Within PET-OMat-S (machine-learned potential), the CrHfP (001) surface (space group Pnma) (7.5 Å thin film) is found to have a surface formation energy of 2.11 J/m2. the Cd2MgSTe2 (010) surface (space group Cm) (6.6 Å thin film) was studied in HSE06, where its surface formation energy equals 0.32 J/m2. the F5Fr2OV (100) surface (space group I4mm) (9.5 Å thin film) was studied in PBEsol (remark: doubtful: the cell isn't fully relaxed), where its surface formation energy equals 0.12 J/m2. Within HSE06, the (001) surface of cotunnite PbCl2 (space group Pnma) (10.0 Å film) is found to have a surface formation energy of 0.26 J/m2. the MoPd5 (10-10) surface (space group P-62m) (4.1 Å thin film) was studied in PET-OMAD-S (machine-learned potential), where its surface formation energy equals 2.02 J/m2. the CuGa4Y5 (101) surface (space group P4/mmm) (3.4 Å thin film) was studied in HSE06 (remark: doubtful: it includes the strain energy of another functional's geometry), where its surface formation energy equals 1.33 J/m2. Within r2SCAN+rVV10, the AsCaMg2Sb (11-20) surface (space group P3m1) (13.5 Å thin film) (remark: doubtful: it includes the strain energy of another functional's geometry) is found to have a surface formation energy of 0.87 J/m2. Within PET-OMAD-S (machine-learned potential), the LaPdSn (001) surface (space group Pnma) (7.9 Å thin film) is found to have a surface formation energy of 1.13 J/m2.